Calculated properties

Q: What does harmonic transition-state theory on RPBE//rev-vdW-DF2 give for the elementary step CH4* + * → CH3* + H* on Mo(110)?
A: The decadic logarithm of the forward rate coefficient in s⁻¹ at 200 °C is 0.2, the decadic logarithm of the forward rate coefficient in s⁻¹ at 300 °C is 1.8, the decadic logarithm of the forward rate coefficient in s⁻¹ at 400 °C is 3.0, the log₁₀(k_−1/s⁻¹), reverse step, per site with θ = 1 for each reacting adsorbate, T = 300 °C is 1.3 and the log10 of the probability of reaction per surface impingement from the gas at 300 °C is -11.2.

Task: estimate the harmonic transition-state theory on RPBE//rev-vdW-DF2 result for CCHCH(C)O* → CCHCHO* + C* on Ru(0001).
Answer: decadic logarithm of the forward rate coefficient in s⁻¹ at 200 °C 7.0, decadic logarithm of the forward rate coefficient in s⁻¹ at 300 °C 8.2, decadic logarithm of the forward rate coefficient in s⁻¹ at 400 °C 9.0 and log₁₀(k_−1/s⁻¹), reverse step, per site with θ = 1 for each reacting adsorbate, T = 300 °C -0.7